charge-compensated Co-doped tetragonal HfO₂ (P42/nmc) with Co on 3.12% of cation sites and vacancies on 1.56% of O sites, σ = 0, single SQS configuration, Hf₃₁CoO₆₃ / r²SCAN+rVV10 / mean Co charge state from Bader partitioning, positive for electron loss 1.36 e / mean Hf charge state from Bader partitioning, positive for electron loss 2.74 e / mean O charge state from Bader partitioning, positive for electron loss -1.37 e
P21/c Hf₀.₅Zr₀.₅O₂ with 3.12% of the cations replaced by Co, charge-balanced by O vacancies at 1.56% site concentration, σ = 0, single SQS configuration, Zr₁₆Hf₁₅CoO₆₃ / r²SCAN+rVV10 / mean Co charge state from Bader partitioning, positive for electron loss 1.36 e / mean Hf charge state from Bader partitioning, positive for electron loss 2.72 e / mean Zr charge state from Bader partitioning, positive for electron loss 2.68 e / mean O charge state from Bader partitioning, positive for electron loss -1.35 e